Simulation summary

At the r2SCAN level, Mn substituting for Ga at the Ga core of a 90° Shockley partial in gallium arsenide in F-43m, #216 (Burgers vector 1/6⟨112⟩, line along ⟨110⟩, glide plane (111), core structure: glide set, with the double-period reconstruction, one defect per 16.0 Å of line) shows a shortest interatomic distance from Mn in the bulk crystal (charge state -1) of 2.49 Å, a net charge on the manganese atom from Löwdin population analysis, for the bulk defect with total charge -1 of 1.06 e and a Hirshfeld magnetic moment of Mn in the bulk in charge state -1 of 4.35 μ_B.